First-principles data

r²SCAN+rVV10 gives orthorhombic MgAlSbTe (Pmn2$_{1}$) a formation enthalpy of -0.6 eV per atom.
DFT (r2SCAN) gives tetragonal NiPt$_{2}$In$_{6}$ (I4/mmm) a formation enthalpy of -0.5 eV per atom.
r²SCAN+rVV10 predicts that CaGe4Se5 (P1) has a formation enthalpy of -0.6 eV per atom.
hybrid DFT (HSE06) predicts that rhombohedral SrCdInSbO$_{6}$ (R3) has a formation enthalpy of -1.8 eV per atom.
Experimentally, RuO2 (P42/mnm) has a formation enthalpy of -72.8 kcal/mol, or -1.05 eV/atom (298 K). r²SCAN+rVV10 predicts that tetragonal RuO$_{2}$ (I4/m) has a formation enthalpy of -1.1 eV per atom.
DFT (r2SCAN) gives tetragonal Nb$_{9}$AuIn (I4mm) a formation enthalpy of 0.0 eV per atom.
r²SCAN+rVV10 gives HfSnO3 (R-3) a formation enthalpy of -2.8 eV per atom.
vdW-DF3-opt2 gives rhombohedral Sn$_{3}$As$_{2}$ (R$\bar{3}$m) a formation enthalpy of -0.1 eV per atom.
DFT (r2SCAN) predicts that cubic Hf$_{2}$Os$_{3}$IrZn$_{2}$ (Pn$\bar{3}$m) has a formation enthalpy of -0.3 eV per atom.
hybrid DFT (HSE06) predicts that monoclinic MnPt$_{3}$O$_{8}$ (P2/m) has a formation enthalpy of -0.8 eV per atom.
DFT (r2SCAN) predicts that Zr3Ti2TaO (Fd-3m) has a formation enthalpy of -0.8 eV per atom.
r²SCAN+U gives Cu2TiTa3O11 (Cc) a formation enthalpy of -2.6 eV per atom.
r²SCAN+U+rVV10 gives triclinic V$_{2}$OF$_{9}$ (P$\bar{1}$) a formation enthalpy of -2.6 eV per atom.
DFT (r2SCAN) gives orthorhombic Ir$_{2}$B (Pnnm) a formation enthalpy of 0.0 eV per atom.
DFT (r2SCAN) gives orthorhombic Ta$_{3}$W$_{4}$B$_{2}$ (Cmmm) a formation enthalpy of -0.4 eV per atom.
DFT (r2SCAN) gives rhombohedral TiWRe$_{2}$ (R$\bar{3}$m) a formation enthalpy of -0.4 eV per atom.